Computed values

amorphous SiO2 with 4.1 OH per nm², band of the Si-O stretch of O bonded to Hf and Si (the higher in wavenumber of 2 such; one mode per cell) at the reacting site after the step (O)2Hf(NEtMe)2* + H2O → (O)2Hf(NEtMe)(OH)* + HNEtMe (earlier: Hf(NEtMe)4 binds at O-H and loses NEtMe as HNEtMe, then the grafted group loses NEtMe as HNEtMe to another O-H), 1.5 nm² cell | rev-vdW-DF2 (remark: one small patch, and a learned potential made the glass; the product may have lower forms) | mean length of the stretching bonds: 1.616 Å